Relaxed structures from a DFT study of a Mo vacancy near the interface of amorphous SiO2 on monolayer MoS2

They can include metastable forms and reference structures, such as a clean host or a free molecule. Learned potentials proposed many of the starting structures, and made any amorphous part.

A periodic cell (H16Mo31O172S64Si82, charge +1, net moment 3 μB), relaxed in HSE06+D3(BJ):
365
Lattice="12.6898 10.9897 0 -12.6898 10.9897 0 0 0 22.2049" pbc="T T T"
S -0.838 2.851 1.58
S -5.604 5.563 1.567
S -2.459 5.592 1.576
S 0.65 5.657 1.613
S -7.167 8.312 1.568
S -4.009 8.336 1.561
S 2.375 8.269 1.645
S 8.736 8.331 1.564
S -0.871 8.357 1.586
S 5.59 8.355 1.56
S -11.932 11.042 1.561
S -8.737 11.049 1.562
S -5.572 11.062 1.576
S -2.402 11.073 1.568
S 0.783 11.058 1.58
S 3.932 11.06 1.582
S 7.117 11.079 1.568
S 10.289 11.059 1.569
S -7.111 13.821 1.582
S -3.956 13.808 1.572
S -0.791 13.81 1.567
S 2.362 13.815 1.573
S 5.521 13.812 1.57
S 8.689 13.81 1.565
S -5.497 16.57 1.564
S -2.36 16.555 1.567
S 0.789 16.566 1.57
S 3.935 16.56 1.573
S -0.812 19.293 1.572
S 2.369 19.317 1.619
S 4.043 5.609 1.695
S 2.364 3.166 2.132
Mo 0.664 1.81 3.127
Mo -4.028 4.652 3.105
Mo -0.906 4.701 3.132
Mo -5.582 7.401 3.097
Mo -2.455 7.427 3.115
Mo 0.66 7.397 3.131
Mo 7.164 7.415 3.102
Mo 4.066 7.457 3.135
Mo -7.157 10.136 3.118
Mo -3.997 10.149 3.107
Mo 2.355 10.146 3.132
Mo -10.331 10.18 3.129
Mo -0.825 10.175 3.118
Mo 5.543 10.169 3.116
Mo 8.704 10.151 3.103
Mo -8.628 12.806 3.13
Mo -5.537 12.893 3.119
Mo -2.382 12.901 3.109
Mo 0.786 12.893 3.112
Mo 3.944 12.897 3.11
Mo 7.11 12.904 3.108
Mo 10.269 12.897 3.109
Mo -3.932 15.641 3.111
Mo -0.788 15.646 3.105
Mo 2.362 15.645 3.116
Mo 5.511 15.641 3.111
Mo -7.017 15.656 3.131
Mo -2.384 18.385 3.108
Mo 0.769 18.388 3.12
Mo 3.952 18.382 3.119
Mo -0.82 21.116 3.115
S 2.359 3.127 4.186
S -0.853 2.85 4.642
S -5.598 5.571 4.645
S 4.029 5.6 4.556
S -7.147 8.297 4.64
S 2.365 8.273 4.645
S 8.729 8.325 4.644
S -2.419 11.071 4.637
S 7.126 11.081 4.65
S 10.271 11.052 4.631
S -0.791 13.822 4.63
S -2.364 16.556 4.648
S -2.494 5.594 4.652
S 0.584 5.661 4.715
S -4.025 8.327 4.652
S -0.883 8.363 4.662
S 5.619 8.355 4.663
S -11.943 11.038 4.69
S -8.729 11.047 4.684
S -5.563 11.057 4.654
S 0.775 11.07 4.666
S 3.942 11.077 4.653
S -7.101 13.815 4.675
S -3.946 13.809 4.657
S 2.365 13.811 4.653
S 5.524 13.811 4.652
S 8.687 13.812 4.651
S -5.479 16.587 4.671
S 0.78 16.558 4.658
S 3.941 16.554 4.659
S -0.817 19.293 4.659
S 2.36 19.311 4.651
H -7.906 8.696 6.948
O -1.493 1.344 7.11
H -0.876 6.591 7.117
O -1.574 12.393 7.118
H 4.468 8.574 7.271
O -8.097 9.541 7.359
O 4.532 9.523 7.371
H -1.895 11.574 7.501
H 10.754 11.572 7.489
H -0.716 17.812 7.487
O -1.701 3.944 7.669
O -1.61 6.609 7.738
H -2.468 8.276 7.703
O -3.022 9.072 7.717
O 9.626 9.081 7.694
O -1.703 14.978 7.685
H -2.511 19.274 7.694
O -1.604 17.659 7.814
O 0.657 2.724 7.901
O 0.633 13.728 7.907
Si -0.971 2.553 8.04
O -5.507 9.822 7.986
O 7.139 9.814 7.97
Si -0.996 13.573 8.05
Si 5.612 10.079 8.443
Si -7.038 10.084 8.451
Si -1.832 5.254 8.622
O 5.273 11.641 8.635
Si -4.283 9.049 8.724
Si 8.373 9.064 8.713
O -7.397 11.642 8.666
Si -1.833 16.273 8.654
O 3.096 13.127 8.842
O -9.579 13.122 8.855
O -4.696 7.544 9.139
Si 1.558 2.319 9.203
O -3.327 5.323 9.216
O 7.979 7.562 9.156
Si 1.546 13.319 9.195
O -3.338 16.331 9.219
O 5.509 14.092 9.442
O -6.037 5.355 9.487
Si -8.12 12.804 9.506
Si 4.555 12.803 9.485
O -7.17 14.097 9.455
O -6.046 16.361 9.503
O -1.28 2.221 9.609
O -1.291 13.232 9.622
O 0.929 0.899 9.74
O -0.677 5.128 9.742
O 0.917 11.901 9.739
Si -4.635 6.087 9.8
O 5.502 9.303 9.847
O -0.67 16.136 9.761
Si -4.643 17.094 9.814
O -7.162 9.305 9.852
O -3.946 9.827 10.093
O 8.722 9.866 10.065
O 4.079 5.107 10.261
Si -7.132 15.469 10.299
Si 5.559 15.464 10.284
O 4.084 16.102 10.256
Si -0.538 1.043 10.444
O 1.311 3.449 10.351
O 1.675 6.034 10.423
O -1.501 10.75 10.406
O 11.189 10.736 10.401
Si -0.545 12.051 10.45
O 1.315 14.446 10.351
O 1.683 17.032 10.434
Si 0.594 4.863 10.692
O 3.723 7.613 10.688
Si 0.605 15.858 10.706
O 3.737 18.607 10.698
Si 3.156 6.166 11.041
Si -3 10.69 11.036
Si 9.684 10.696 11.022
Si 3.169 17.16 11.045
Si -8.137 8.928 11.062
Si 4.533 8.924 11.063
O -3.584 12.208 11.131
O 9.123 12.222 11.128
O -8.281 12.489 11.08
O 4.401 12.474 11.059
O -9.22 10.099 11.308
O 3.449 10.092 11.312
O -4.55 6.032 11.415
O -4.548 17.032 11.427
O -6.811 15.326 11.884
O 5.88 15.317 11.87
O -0.236 1.437 11.983
O -2.113 5.956 11.998
O -0.239 12.44 11.989
O -2.109 16.936 12.006
Si -8.937 11.462 12.133
Si 3.743 11.462 12.123
O -3.512 3.64 12.211
O -3.52 14.627 12.199
O 0.198 4.985 12.272
O 0.207 15.973 12.285
Si -3.519 5.261 12.38
O -7.199 8.744 12.37
O 5.476 8.739 12.367
O -5.687 13.121 12.441
Si -4.068 13.114 12.384
O 7.01 13.119 12.434
Si 8.63 13.116 12.385
Si -3.518 16.247 12.383
O -2.977 10.065 12.534
O 0.75 10.054 12.511
O 9.693 10.056 12.514
O 0.756 21.036 12.513
O 3.132 5.939 12.65
O -0.162 7.597 12.75
O -10.317 12.101 12.661
O 2.369 12.108 12.657
O 3.143 16.927 12.653
O -0.164 18.583 12.76
Si -0.789 6.118 12.901
Si -11.842 11.628 12.879
Si 0.843 11.635 12.88
Si -0.787 17.102 12.912
Si -6.607 14.278 13.089
Si 6.086 14.275 13.079
O -7.907 11.062 13.317
O 4.777 11.063 13.305
Si 0.7 8.752 13.461
Si 5.782 9.814 13.547
O 7.3 10.32 13.547
Si 0.703 19.736 13.467
Si -6.896 9.815 13.552
O -5.378 10.326 13.551
O 2.209 8.189 13.69
O -3.595 12.299 13.72
O 9.095 12.288 13.715
O -8.001 13.759 13.732
O 4.693 13.755 13.723
O 2.211 19.173 13.694
Si -3.822 10.681 13.786
Si 8.859 10.671 13.774
O -3.79 5.583 13.927
O -3.787 16.557 13.933
Si 2.782 6.71 14.028
Si 2.789 17.696 14.031
O 6.897 14.9 14.342
O 0.442 0.858 14.414
O -1.257 5.973 14.447
O 0.441 11.85 14.417
O -5.795 14.897 14.354
O -1.255 16.954 14.457
O 1.616 5.97 14.897
O 4.144 6.816 14.905
O 0.078 9.264 14.879
O 1.625 16.955 14.903
O 4.151 17.807 14.909
O 0.079 20.253 14.883
O -7.167 9.095 14.957
O 5.506 9.099 14.954
Si -2.754 6.032 15.076
O 9.381 10.047 15.149
Si -2.754 17.008 15.083
O 2.844 3.814 15.243
O -3.306 10.066 15.168
Si -8.591 13.826 15.243
Si 4.104 13.822 15.235
O 2.845 14.794 15.236
O -3.325 7.467 15.534
O -3.328 18.44 15.544
Si 0.305 10.717 15.563
Si 0.301 21.709 15.563
Si -7.868 7.947 15.841
Si 4.815 7.945 15.839
O -9.064 12.379 15.764
O 3.636 12.374 15.761
Si 6.798 14.666 15.941
Si 1.82 4.792 15.993
Si -5.895 14.66 15.953
Si 1.828 15.774 15.995
O 5.227 14.421 16.246
O -2.734 5.006 16.32
Si -3.423 8.895 16.266
Si 9.264 8.887 16.259
O -7.466 14.418 16.258
O -2.735 15.978 16.325
O -11.017 10.699 16.403
O 1.683 10.694 16.393
O -5.066 13.335 16.409
O 7.627 13.341 16.398
O 0.533 3.912 16.474
O -0.879 11.183 16.511
O 11.8 11.191 16.501
O 0.539 14.898 16.477
O 3.666 8.642 16.737
O -9.019 8.653 16.73
O -5.285 4.906 16.808
O -5.286 15.89 16.821
O -6.747 7.382 16.882
O 5.943 7.379 16.873
Si -9.987 11.806 16.956
Si 2.711 11.8 16.951
O -4.82 9.122 17.081
O 7.868 9.12 17.074
O -2.163 19.912 17.248
O 2.451 5.427 17.348
O -2.162 8.918 17.258
O 2.465 16.403 17.352
Si -3.809 4.898 17.523
Si -3.808 15.877 17.529
O -3.046 12.096 17.561
O 9.636 12.097 17.562
O 1.904 2.011 17.684
O 1.91 12.993 17.679
Si 0.638 3.018 17.847
Si 11.186 11.81 17.848
Si -4.293 13.068 17.818
Si 8.394 13.077 17.811
Si 0.646 14.001 17.85
Si -6.004 8.391 17.933
Si 6.686 8.385 17.927
Si -1.497 11.805 17.854
O -9.047 11.034 18.014
O 3.648 11.027 18.01
Si -8.826 9.435 18.135
Si 3.862 9.428 18.138
O -0.691 2.179 18.201
O -0.684 13.164 18.206
O -3.701 3.508 18.334
O -3.705 14.49 18.346
O -3.505 6.115 18.512
O -7.234 9.3 18.528
O 5.455 9.288 18.529
O -3.494 17.095 18.515
O -0.015 8.507 18.744
Si -1.531 9.081 18.732
H -5.882 11.771 18.747
H 6.793 11.794 18.74
O -0.014 19.498 18.729
Si -1.529 20.074 18.72
Si 2.12 5.237 18.936
O -5.298 12.502 18.949
O 7.383 12.521 18.941
Si 2.127 16.221 18.939
O 1.008 4.045 19.044
O -1.426 10.683 19.032
O 11.267 10.685 19.023
O 1.019 15.025 19.047
O -9.956 8.848 19.127
O 2.733 8.848 19.135
O -5.265 7.799 19.241
O 7.43 7.79 19.231
H 4.063 4.237 19.369
H 4.028 15.177 19.464
O 1.524 6.574 19.58
Si 1.322 8.174 19.609
O 1.521 17.564 19.565
Si -3.788 18.211 19.643
Si 1.322 19.162 19.594
Si -3.796 7.222 19.65
O -2.576 8.299 19.707
O -2.574 19.292 19.698
O 3.474 4.887 19.752
O 3.473 15.892 19.774
O -3.874 6.59 21.13
O 0.975 8.714 21.088
O -3.86 17.586 21.127
O 0.972 19.702 21.073
H -4.607 17.027 21.34
H -4.656 6.087 21.364
H 1.651 19.619 21.747
H 1.649 8.618 21.766

A periodic cell (H16Mo31O172S64Si82), relaxed in HSE06+D3(BJ):
365
Lattice="12.6898 10.9897 0 -12.6898 10.9897 0 0 0 22.2049" pbc="T T T"
S 2.266 2.803 1.44
S -8.8 11.022 1.44
S -0.928 2.892 1.518
S -5.682 5.573 1.547
S -7.243 8.308 1.522
S -4.094 8.356 1.544
S 8.663 8.358 1.539
S -12.041 11.022 1.451
S -5.657 11.089 1.525
S 10.207 11.087 1.531
S -4.057 13.83 1.544
S 8.619 13.83 1.549
S -7.203 13.869 1.495
S -5.565 16.606 1.544
S -2.443 16.57 1.548
S 0.7 16.563 1.542
S 3.852 16.552 1.541
S -0.899 19.298 1.532
S -2.547 5.62 1.567
S 0.577 5.665 1.622
S 4.014 5.659 1.554
S -0.952 8.367 1.591
S 5.497 8.369 1.568
S -2.493 11.091 1.553
S 0.698 11.057 1.578
S 3.843 11.059 1.569
S 7.043 11.099 1.551
S -0.886 13.816 1.554
S 2.273 13.814 1.557
S 5.442 13.815 1.556
S 2.284 19.296 1.55
S 2.278 8.243 1.671
Mo -8.805 12.839 2.945
Mo 0.666 1.84 2.963
Mo -10.415 10.185 3.022
Mo -7.251 10.157 3.044
Mo -7.167 15.708 3.049
Mo -4.107 4.671 3.092
Mo -0.975 4.727 3.096
Mo -5.67 7.417 3.071
Mo -2.548 7.45 3.108
Mo 3.98 7.401 3.147
Mo 7.103 7.446 3.08
Mo 2.275 10.143 3.13
Mo -4.099 10.176 3.08
Mo -0.924 10.192 3.111
Mo 5.468 10.197 3.099
Mo 8.638 10.175 3.079
Mo -5.665 12.919 3.065
Mo -2.49 12.918 3.09
Mo 0.694 12.9 3.1
Mo 3.858 12.902 3.094
Mo 7.043 12.92 3.092
Mo 10.218 12.916 3.075
Mo -4.022 15.661 3.086
Mo -0.877 15.658 3.085
Mo 2.276 15.652 3.091
Mo 5.429 15.651 3.088
Mo -2.461 18.407 3.083
Mo 0.689 18.399 3.074
Mo 3.863 18.39 3.069
Mo -0.894 21.139 3.055
Mo 0.568 7.412 3.162
S 2.27 3.62 3.286
S -0.832 2.859 4.561
S -5.685 5.589 4.623
S -2.567 5.604 4.634
S -7.252 8.329 4.584
S 8.664 8.35 4.625
S -4.129 8.356 4.633
S 5.551 8.38 4.625
S -11.977 11.104 4.57
S -8.855 11.121 4.551
S -5.693 11.093 4.604
S -2.53 11.095 4.62
S 3.863 11.086 4.641
S 7.061 11.1 4.631
S 10.222 11.078 4.596
S -4.082 13.826 4.622
S -0.891 13.835 4.611
S 2.278 13.823 4.633
S 5.446 13.823 4.63
S 8.637 13.825 4.628
S -7.307 13.852 4.556
S -5.591 16.592 4.613
S -2.453 16.575 4.624
S 0.697 16.579 4.628
S 3.854 16.574 4.625
S -0.88 19.325 4.616
S 2.279 19.349 4.585
S 0.478 5.688 4.741
S 4.019 5.675 4.66
S 2.279 8.271 4.654
S -0.993 8.394 4.664
S 0.686 11.078 4.654
H -7.826 8.972 6.677
H 4.759 8.805 6.847
H -0.936 6.509 7.019
O -1.416 1.311 7.086
O -1.563 12.365 7.112
O -8.046 9.721 7.238
O 4.566 9.606 7.339
H -0.81 17.693 7.279
H 10.732 11.583 7.418
H -1.87 11.533 7.477
O -1.688 3.913 7.666
O -1.587 6.576 7.727
H -2.438 8.289 7.708
O 9.656 9.112 7.719
O -1.703 14.95 7.684
H -2.485 19.303 7.695
O -2.983 9.09 7.751
O -1.616 17.628 7.796
O 0.685 2.712 7.917
O 0.637 13.706 7.915
Si -0.943 2.527 8.027
O -5.481 9.825 8.001
O 7.161 9.827 7.991
Si -0.993 13.545 8.044
Si -7.023 10.098 8.421
Si 5.628 10.089 8.449
Si -1.818 5.226 8.612
Si -1.835 16.25 8.645
Si -4.261 9.048 8.735
Si 8.395 9.071 8.724
O 5.3 11.642 8.735
O -7.329 11.635 8.798
O -9.555 13.087 8.894
O 3.099 13.109 8.868
O -4.661 7.535 9.133
O 8.014 7.561 9.149
Si 1.577 2.296 9.216
O -3.31 5.3 9.219
Si 1.545 13.298 9.204
O -3.332 16.313 9.233
O -6.02 5.358 9.492
Si 4.556 12.818 9.529
O -7.168 14.126 9.464
O 5.488 14.121 9.458
O -6.04 16.381 9.51
O -1.273 2.188 9.595
Si -8.094 12.82 9.557
O -1.292 13.207 9.618
O -0.678 5.093 9.75
O -7.251 9.176 9.722
O 0.919 11.88 9.75
O 0.942 0.876 9.75
Si -4.612 6.08 9.795
O 5.485 9.256 9.821
O -0.682 16.11 9.765
Si -4.63 17.098 9.812
O -3.952 9.813 10.121
O 8.724 9.857 10.092
O 4.092 5.149 10.275
Si -7.127 15.496 10.307
Si 5.561 15.494 10.295
O 4.107 16.174 10.265
Si -0.529 1.022 10.441
O 1.324 3.426 10.368
O 1.667 6.016 10.433
O -1.501 10.731 10.414
O 11.195 10.716 10.423
O 1.307 14.424 10.363
O 1.669 17.006 10.443
Si -0.546 12.032 10.45
Si 0.596 4.836 10.697
O 3.657 7.647 10.744
Si 0.591 15.834 10.71
O 3.628 18.655 10.804
Si -8.155 8.947 11.018
Si -2.998 10.683 11.049
Si 9.69 10.691 11.039
Si 3.141 6.176 11.057
Si 4.521 8.94 11.054
O -3.579 12.203 11.142
O 9.131 12.219 11.139
O 4.393 12.54 11.114
O -8.258 12.575 11.148
Si 3.141 17.168 11.073
O 3.471 10.143 11.292
O -9.171 10.178 11.255
O -4.535 6.032 11.412
O -4.542 17.041 11.428
O -6.806 15.339 11.895
O 5.875 15.336 11.883
O -0.228 1.424 11.981
O -2.101 5.96 12.001
O -0.245 12.426 11.991
O -2.107 16.952 12.008
Si -8.916 11.5 12.149
Si 3.743 11.49 12.145
O -3.5 3.641 12.215
O -3.507 14.632 12.195
O 0.199 4.963 12.28
O -7.152 8.8 12.285
O 0.193 15.956 12.292
Si -3.506 5.263 12.379
O 5.471 8.761 12.357
Si -4.056 13.121 12.389
O 7.012 13.133 12.431
Si 8.632 13.121 12.388
Si -3.513 16.253 12.379
O 0.761 10.046 12.523
O 9.694 10.06 12.535
O -5.675 13.132 12.451
O 0.787 21.027 12.519
O -2.963 10.069 12.552
O 3.117 5.925 12.665
O -10.309 12.106 12.681
O 2.361 12.111 12.687
O 3.111 16.886 12.676
O -0.139 7.584 12.755
O -0.143 18.575 12.761
Si -0.776 6.108 12.903
Si -11.833 11.622 12.88
Si 0.835 11.629 12.889
Si -0.784 17.102 12.914
Si -6.603 14.286 13.094
Si 6.087 14.286 13.083
O -7.909 11.055 13.338
O 4.767 11.069 13.33
Si 0.71 8.743 13.471
Si -6.876 9.817 13.518
Si 5.775 9.818 13.549
Si 0.719 19.728 13.473
O 7.292 10.332 13.551
O -5.367 10.351 13.551
O 2.219 8.186 13.711
O -3.579 12.311 13.728
O 9.087 12.296 13.725
O -7.993 13.76 13.746
O 4.698 13.766 13.74
O 2.222 19.157 13.714
Si -3.81 10.694 13.796
Si 8.85 10.68 13.784
O -3.781 5.585 13.926
O -3.786 16.556 13.93
Si 2.783 6.701 14.041
Si 2.782 17.672 14.049
O 6.904 14.903 14.347
O 0.438 0.852 14.413
O -1.247 5.97 14.449
O 0.414 11.842 14.422
O -5.795 14.904 14.364
O -1.258 16.967 14.459
O 1.617 5.967 14.918
O 4.149 6.802 14.913
O -7.131 9.033 14.892
O 5.51 9.085 14.95
O 0.078 9.254 14.886
O 1.616 16.949 14.935
O 4.152 17.773 14.914
O 0.084 20.247 14.883
Si -2.745 6.034 15.075
Si -2.758 17.014 15.082
O -3.302 10.075 15.179
O 9.364 10.057 15.162
O 2.852 3.815 15.258
Si -8.585 13.825 15.256
Si 4.113 13.828 15.254
O 2.851 14.796 15.267
O -3.313 7.472 15.53
O -3.343 18.445 15.537
Si 0.306 10.708 15.57
Si 0.298 21.705 15.563
Si -7.85 7.931 15.814
Si 4.819 7.937 15.842
O -9.063 12.378 15.772
O 3.651 12.38 15.78
Si 6.81 14.667 15.946
Si 1.823 4.788 16.01
Si -5.889 14.658 15.96
Si 1.828 15.769 16.027
O -2.724 5.009 16.32
Si -3.421 8.895 16.27
Si 9.249 8.888 16.262
O -7.459 14.411 16.271
O 5.241 14.426 16.259
O -2.735 15.985 16.323
O -11.021 10.701 16.406
O 1.698 10.691 16.376
O -5.057 13.333 16.409
O 7.641 13.342 16.401
O 0.536 3.903 16.484
O -0.864 11.166 16.537
O 11.794 11.184 16.496
O 0.54 14.888 16.503
O 3.669 8.635 16.737
O -8.991 8.68 16.68
O -5.271 4.907 16.812
O -5.282 15.886 16.831
O -6.743 7.371 16.871
O 5.945 7.371 16.877
Si -9.987 11.803 16.962
Si 2.718 11.793 16.957
O -4.824 9.116 17.074
O 7.856 9.12 17.081
O -2.176 19.908 17.244
O -2.169 8.916 17.27
O 2.449 5.418 17.369
O 2.459 16.398 17.384
Si -3.795 4.898 17.524
Si -3.801 15.877 17.533
O -3.04 12.087 17.561
O 9.637 12.085 17.576
O 1.908 2.006 17.696
O 1.908 12.976 17.693
Si -4.283 13.065 17.819
Si 8.402 13.077 17.817
Si 0.639 3.01 17.858
Si -6.004 8.379 17.926
Si 6.682 8.376 17.937
Si -1.495 11.793 17.872
Si 11.189 11.795 17.852
Si 0.648 13.987 17.872
O -9.05 11.024 18.017
O 3.646 11.014 18.017
Si -8.823 9.424 18.108
Si 3.857 9.414 18.145
O -0.688 2.165 18.204
O -0.684 13.153 18.225
O -3.683 3.507 18.331
O -3.687 14.485 18.34
O -3.492 6.115 18.511
O -7.235 9.287 18.516
O 5.449 9.273 18.54
O -3.487 17.093 18.517
O -0.018 8.502 18.746
Si -1.535 9.072 18.746
O -0.015 19.473 18.682
Si -1.527 20.056 18.711
H -5.864 11.764 18.761
H 6.811 11.792 18.764
O 7.385 12.536 18.947
Si 2.114 5.227 18.958
O 11.279 10.666 19.02
O -5.289 12.506 18.95
Si 2.12 16.212 18.973
O 1.001 4.034 19.057
O -9.957 8.805 19.073
O 2.722 8.832 19.132
O -1.435 10.674 19.05
O 1.023 15.005 19.073
O -5.267 7.787 19.233
O 7.433 7.782 19.235
H 4.038 4.197 19.433
O 1.512 6.565 19.591
Si 1.314 8.164 19.623
H 3.98 15.126 19.573
O 1.504 17.553 19.59
Si 1.314 19.154 19.567
Si -3.8 7.212 19.656
O -2.582 8.289 19.718
Si -3.787 18.201 19.653
O -2.565 19.277 19.694
O 3.463 4.879 19.777
O 3.462 15.893 19.814
O 0.953 19.753 21.016
O -3.892 6.573 21.127
O 0.96 8.712 21.091
O -3.86 17.576 21.13
H -4.696 6.125 21.394
H -4.663 17.14 21.418
H 1.588 19.633 21.729
H 1.579 8.55 21.811
